DFT results

According to transition-state theory on rev-vdW-DF2//r2SCAN+rVV10, the reaction Mo(CO)6 → Mo(CO)5* + CO at a full inhibitor layer of CF3COOH (bound by CF3COOH + OH* → C2O2F3* + H2O; 3.4 per nm²) on amorphous SiO2 with 4.1 OH per nm² (1.45 nm² cell, gas at 10 Pa) (remark: not checked against measurements; an unconfirmed saddle; one patch of a glass that a learned potential made; the slab has a lower form; with estimated vibrations) has a log10 of the net rate per site in s⁻¹, ignoring competing reactions (150 °C) of -17.6, a log10 of the net rate per site in s⁻¹, ignoring competing reactions (250 °C) of -14.3 and a log10 of the net rate per site in s⁻¹, ignoring competing reactions (350 °C) of -12.1. According to ωB97X-D3(BJ), gaseous Sn(OAc) (name: (acetato)tin) has a zero-point energy of 1.392 eV, a lowest harmonic wavenumber of 51 cm-1 and a highest harmonic wavenumber of 3195 cm-1. According to DFT-HSE06, one N atom replacing one O atom in amorphous In-Ga-Zn oxide (In:Ga:Zn atomic ratio 2:1:3) (at an O site originally bonded to Ga at 1.86 Å, Zn at 1.95 Å, Ga at 1.95 Å, Fermi level at the conduction band minimum, against ½N2 and ½O2) (remark: a learned potential made the glass; not checked against measurements, and a related check on crystals missed; a single hole may be bound too weakly; one site in one model) has a formation energy (charge 0) of 4.61 eV. According to DFT (LDA), polar orthorhombic (Pca21) ZrO2 with Y on 6.25% of the cation sites, Gd on 6.25% of the cation sites and compensating vacancies on 3.12% of the O sites (stress-free, one quasi-random Zr28Y2Gd2O62 cell, single domain, axis 1 the long one and 3 along the polarization as counted from fluorite) (remark: not checked against measurements; a more distorted form of the stress-free polar phase is lower) has an elastic constant C11 of 309 GPa, an elastic constant C22 of 376 GPa, an elastic constant C33 of 388 GPa, an elastic constant C23 of 144 GPa, an elastic constant C13 of 130 GPa and an elastic constant C12 of 154 GPa. According to DD-RSH-CAM, Zr_{Mo} in 2H-molybdenum ditelluride has a zero phonon line (hole capture at charge -2) of 0.62 eV, a relaxation energy (hole capture at charge -2) of 0.06 eV, an emission peak if radiative (hole capture at charge -2) of 0.56 eV and an emission width at 300 K (hole capture at charge -2) of 0.13 eV. According to ωB97M-V//r2SCAN+rVV10, the reaction N-H* + Zr(NMe2)4 → N-Zr(NMe2)3* + HNMe2 (first ligand exchange) on β-Si3N4(0001) with 6.0 NH2 and 6.0 NH per nm² (1.50 nm² cell) (remark: r2SCAN+rVV10 missed its lab check on barriers) has an activation barrier (from the adsorbed state) of 0.81 eV, a transition-state energy (relative to the separated reactants) of -0.17 eV, a reverse barrier (from the adsorbed products) of 0.74 eV and an overall barrier (largest rise from any state to a later one, desorption included) of 0.81 eV. At the LAK ΔSCF on r2SCAN geometries level, an In atom (neighbours O at 2.03, 2.08, 2.12, 2.12 and 2.25 Å; nearest metal Ga at 3.00 Å; 2.3 Å from the defect) at an O vacancy (charge +2; the missing O was bonded to 3 In; nearest metals In at 2.3 Å, In at 2.5 Å, In at 2.7 Å, Ga at 3.3 Å and Ga at 3.9 Å) in amorphous multicomponent oxide with In, Ga and Zn cations in a mole ratio of 1:2:1 (remark: not checked against measurements; a learned potential made the glass; without the cell's charged background, about 0.2 eV higher per unit of positive charge) shows a core-level In 3d binding-energy shift (relative to its element's mean in the defect-free film) of 0.02 eV. According to rev-vdW-DF2, the band of the bend of H bonded to Ge and Si (the higher in wavenumber of 2 such; one mode per cell) at the reacting site after the step GeH3* → GeH* + H2(g) (at two bonded surface atoms (Si-GeH3 and Si-H)) on otherwise H-covered Si(110) (1.3 nm² cell) (remark: not checked against measurements; the product may have lower forms) has an infrared intensity (per cell, field normal to the surface) of 2.9 km/mol. At the DFT-r2SCAN level, a Ga atom (bonded to 4 O; 3.13 Å from the defect) at an O vacancy holding one H (charge -1; as H on metal; the missing O was bonded to 2 In, 1 Ga and 1 Zn; nearest metals Zn at 1.6 Å, Ga at 2.2 Å, In at 2.4 Å, Ga at 3.1 Å and In at 3.3 Å) in amorphous form of InGaZnO4 (remark: not checked against measurements; a learned potential made the glass; metals trap two of the electrons, and in HSE06 such forms are almost never as stable as charge +1; without the cell's charged background, about 0.2 eV higher per unit of positive charge; with the core hole its sign may differ) shows an initial-state Ga 1s binding-energy shift (relative to its element's mean in the defect-free film) of 0.12 eV and an initial-state Ga 1s binding-energy shift (relative to the same atom without the defect) of 0.19 eV. According to transition-state theory on r2SCAN+rVV10 with rev-vdW-DF2's prefactor, an adsorbed Si monomer on the clean (001) surface of beta-Mo2N (remark: this method missed its lab check on barriers; the slab's magnetism may be an artefact) has a rate per path of hopping in the easiest direction (25 °C) of 1.5e-14 s⁻¹, a rate per path of hopping in the easiest direction (100 °C) of 3.5e-09 s⁻¹, a rate per path of hopping in the easiest direction (250 °C) of 0.0045 s⁻¹ and a rate per path of hopping in the easiest direction (400 °C) of 11 s⁻¹. According to PW6B95-D3(BJ)//ωB97X-D3(BJ), the silylation channel of the gas-phase SiH(CH3)3 + Si2H6 reaction leading to CH3Si(CH3)2SiH3 + SiH4 (remark: not checked against measurements) has an activation enthalpy at 298 K (from separated reactants, singlet path) of 248.3 kJ/mol. At the ωB97M-V with measured sublimation enthalpies and rev-vdW-DF2's formation energy of the solid level, the net deposition reaction Co(CO)4 (g) + 2⁄3 Si3H8 (g) -> CoSi2 (s) + 4 CO (g) + 8⁄3 H2 (g) (remark: this method missed its lab check) shows a reaction enthalpy at 298 K of -1.90 eV. At the r2SCAN-D4//ωB97X-D3(BJ) level, the gas-phase dissociative ionization e⁻ + SnEtCl → SnCl⁺ + C2H5 + 2 e⁻ (remark: not checked against measurements) shows a thermochemical threshold energy at 0 K of 9.18 eV. At the DFT-r2SCAN level, W substituting for Al at the Σ3 (112)[1-10] symmetric tilt grain boundary in CsCl-type RhAl (substituting for Al 1.3 Å from the boundary plane, one solute atom per 0.87 nm²) (remark: not checked against measurements) shows a segregation energy from a substitutional site in bulk RhAl (negative if bound) of -0.78 eV. According to r2SCAN+rVV10, the reaction Si-O + HF → Si-F + H-O of one molecule with one Si-O bond in phosphosilicate glass with one P to eight Si (modelled as Si32P4O74) (at one 1.63 Å bond picked for a low product, with the attacked Si bonded to 4 O, and the leaving O to 2 Si at an angle of 156° to the bond, before the molecule comes) (remark: the glass is a bond-switching model) has a Bader charge of the attacked Si of 3.27 e and a Bader charge of the leaving O of -1.64 e. At the DFT-HSE06 level, titanium diffusing interstitially in diamond (carbon) (path: the lowest for long-range travel, charge 0) (remark: the same calculation in r2SCAN missed its lab check) shows a migration volume (positive if pressure raises the barrier) of 0.1 Å³, a slope of the migration barrier with tensile biaxial strain in the (001) plane of -6 meV/%, a slope of the migration barrier with tensile strain under uniaxial stress along [110] (minimum over orientations) of -261 meV/% and a slope of the migration barrier with tensile strain under uniaxial stress along [110] (maximum over orientations) of 255 meV/%.